NiCo3B2 (Fmm2) by PBEsol => net magnetic moment 0.36 μB/atom
Ag6BiSbTe4Se4 (P1) by PBEsol => volume 29.5 Å³/atom
Tl2VSCl5 (I4mm) by DD-RSH-CAM => calculated band gap 2.97 eV
SiO2 (C2/m) by SOGGA => transverse speed of sound in a polycrystal 6.144 km/s, elastic Debye temperature 1005 K; vs lab value: SiO2 (amorphous, fused quartz): transverse speed of sound 3758 m/s (298 K); SiO2 (α-quartz, P3121): Debye temperature 558 K (low-temperature limit)
BaTa4C6 (P4/mmm), +1% axial strain in the [110] direction by r2SCAN => density of states within about 0.4 eV of the Fermi level 0.487 states/eV per atom, energy relative to the unstrained cell 0.406 meV/atom, uniaxial stress, positive in tension 0.777 GPa
BeCu2PbSe4 (Ama2), +4.5% shear strain between [010] and [001] by HSE06 => calculated band gap 0.00 eV
Rb2SnClBr5 (I4mm) by PET-OMAD-S (machine-learned potential) => volume 32.7 Å³/atom
Hf3Se4Te2 (C2/m) by r2SCAN+D3(BJ) => formation energy -1.36 eV/atom
Sn3SSe2Te3 (P3m1) by N12 => calculated band gap 0.00 eV
MoWPt4 (C2/m) by vdW-DF-C09 => calculated band gap 0.00 eV
TiCo4Cu (F-43m) by PBEsol (remark: without LO-TO splitting) => highest zone-center phonon frequency 434 cm-1
MoPt7 (P-6m2) by PBEsol+SOC => density of states within about 0.2 eV of the Fermi level 1.195 states/eV per atom
TaSn4S6Se4 (P3m1) by BEEF-vdW => volume 26.1 Å³/atom
Y6AsP4Bi (C2/m), -0.8% axial strain in the [001] direction by r2SCAN => lattice constant a 7.144 Å, lattice constant b 12.36 Å, lattice constant c 7.062 Å, density 5.324 g/cm³, mean distance to the nearest neighbour 2.824 Å, shortest distance from Y to its first shell of neighbours 2.792 Å
BaPd2S4 (P21/m), +1.6% biaxial (001) strain at constant perpendicular cell length by PBEsol => hole mass (harmonic mean over directions) 1.219 m_e, energy relative to the unstrained cell 4.127 meV/atom, mean in-plane stress, positive in tension 1.980 GPa
RuCo4Ag3 (Pmmm) by MACE-MPA-0 (machine-learned potential) => volume 14.0 Å³/atom
CaCu4In (F-43m), +1% equibiaxial strain in (110) by PET-OMat-S (machine-learned potential) => energy relative to the unstrained cell 1.418 meV/atom, mean in-plane stress, positive in tension 1.400 GPa
Co5Ni7 (C2/m) by PET-OMat-S (machine-learned potential) => lowest optical phonon at the zone centre (negative if imaginary) 155.4 cm⁻¹
V3NbNi2 (P4/mmm) by LDA => density of states within about 0.2 eV of the Fermi level 1.349 states/eV per atom
SrPtSn (P213) by r2SCAN+rVV10 => formation energy -0.91 eV/atom
Ta5VPt2 (P-4m2), AFM, alternating (001) planes by PBEsol => net magnetic moment 0.00 μB/atom
Mn5Ru (P-62m) by PET-OMat-S (machine-learned potential) => formation energy -0.01 eV/atom
HfTi2PdNi3P4 (Pm) by optB88-vdW => density of states within about 0.4 eV of the Fermi level 0.387 states/eV per atom
TaRuFeTl (F-43m) by N12 (remark: without LO-TO splitting) => highest zone-center phonon frequency 222 cm-1
Li3AgH4Se4 (P2), keeping the NaLi3H4Se4 lattice by HSE06 => mean distance to the nearest neighbour 1.874 Å, mean distance from the Ag site to its 14 nearest neighbours 3.177 Å
La2Hf2O7 (C2/m) by evGW0@r2SCAN => calculated band gap 6.08 eV; vs lab value: La2Hf2O7 (pyrochlore, Fd-3m): optical gap 5.55 eV (film, indirect, annealed at 950 C, transmittance Tauc plot)
NaCaIrH6 (P4/nmm), -0.8% equibiaxial strain in (001) by CHGNet 0.3.0 (machine-learned potential) => volume 10.8 Å³/atom
Ag7Cu (P4/mmm) by r2SCAN => formation energy 0.03 eV/atom
TaV3Co4Ge4 (Cm) by HSE06 => density of states within about 0.4 eV of the Fermi level 0.308 states/eV per atom
Cu2ZnSi2 (C2/m) by r2SCAN => shortest distance from Cu to its first shell of neighbours 2.367 Å, longest distance from Cu to its first shell of neighbours 2.661 Å
MgPbSnTe3 (P3m1), +1.5% axial strain in the [0001] direction by LDA => calculated band gap 0.00 eV
YLiO2 (P63/mmc) by HSE06 => lattice constant a 3.464 Å, lattice constant c 11.48 Å, density 3.558 g/cm³, mean distance to the nearest neighbour 1.898 Å; vs lab value: YLiO2 (phase not stated): density 4.12 g/cm³